The (100) surface of SmAgAs2 [P4/nmm] (ending in SmAgAs2 over SmAgAs2) was studied in r²SCAN, where its work function Φ equals 4.01 eV.